Compound  Space group  System  Functional  Result
orthorhombic LaInO3  Pnma  -  HSE06  theoretical Eg^dir 4.31 eV
Ir2PtGe7  I4/mmm  compare: mixture  LDA  volume in the local-density approximation 16.48 Å3/atom; LDA formation energy -0.262 eV/atom
orthorhombic perovskite GaLaO3  -  -  DD-RSH-CAM with spin-orbit coupling  theoretical DD-RSH-CAM Eg(min. direct) − Eg(fundamental) 0.06 eV
Hf3GeNbO18As3  No. 8  -  r2SCAN  heat of formation -2.4 eV/atom